Calculations on monoclinic C14H15NO5S (Cc) with r2SCAN+rVV10 yield a heat of formation of -0.3 eV per atom.
With r2SCAN shifted to the HSE06 gap, we obtain for monoclinic CdSbO2I (P21/m) a n (E ∥ b, λ = 589 nm) of 2.38, a RI at 589 nm (almost normal to the bc plane) of 2.42 and a refractive index at 6° from [001] at a wavelength of 589 nm of 2.51.
Calculations on monoclinic SrPt2SnSb (strontium platinum tin antimonide) (P21/m) with r²SCAN yield a mean Bader basin volume V_Bader of Sr of 19.1 Å3, a mean Bader basin volume V_Bader of Pt of 26.6 Å3, a mean Bader basin volume V_Bader of Sn of 21.3 Å3 and a mean Bader basin volume V_Bader of Sb of 23.6 Å3.
Calculations on tetragonal CaCu2SnS4 (calcium copper tin sulfide) (I-42m) with r²SCAN yield a NN Cu–S separation of 2.34 angstrom, a NN Sn–S separation of 2.42 angstrom and a NN Ca–S separation of 2.71 angstrom.
Calculations on triclinic KTiCl3 (potassium titanium chloride) (P1) with r2SCAN+U+rVV10 yield an energy above hull (E_hull) of 10 meV atom⁻¹ and a density of 2.48 g/cm3.
Calculations on Hf8C3N2 (C2/m) with r²SCAN yield a V_zz(N) of -0.56 ×10²¹ V/m², a η of the EFG at N of 0.80, a magnitude of the N quadrupole coupling constant of 0.279 MHz and a highest N NQR frequency of 0.265 MHz.
Calculations on orthorhombic ScRhP (scandium rhodium phosphide) (Pnma) with r²SCAN yield a ρλ product along the least favorable axis of 34.7 ×10⁻¹⁶ Ω m².
Calculations on Pr2Mo2C3 (P21/c) with r²SCAN (remark: 4f levels left out) yield a theoretical energy gap of 0.0 eV.
With r²SCAN, we obtain for hexagonal Er3Ni13B2 (erbium nickel boride) (P6/mmm) (remark: metallic, and in good metals electrons carry most of the heat) a bulk-to-shear modulus ratio of 2.05, a compressional wave velocity of 5.48 km s⁻¹, a transverse sound velocity of 2.98 km s⁻¹, an average elastic wave velocity v_m of 3.32 km s⁻¹, a Debye temperature of 429 K and a minimum lattice thermal conductivity of 1.2 W m-1 K-1.
With r²SCAN, we obtain for monoclinic Hf4Ti2In3N3 (hafnium titanium indium nitride) (C2/c) an average net Bader charge per Hf atom of 1.50 e, an average net Bader charge per Ti atom of 1.36 e, an average net Bader charge per In atom of -0.90 e and an average net Bader charge per N atom of -2.00 e.
With r²SCAN, we obtain for ScZrZn2Ga2 (P-3m1) (remark: metallic, and in good metals electrons carry most of the heat) a bulk-to-shear modulus ratio of 1.31, a compressional wave velocity of 5.68 km s⁻¹, a transverse sound velocity of 3.49 km s⁻¹, an average elastic wave velocity v_m of 3.85 km s⁻¹, a Debye temperature of 445 K and a minimum lattice thermal conductivity of 1.1 W m-1 K-1.
Calculations on triclinic MnCsP6O18 (P-1) with HSE yield a theoretical energy gap of 2.2 eV.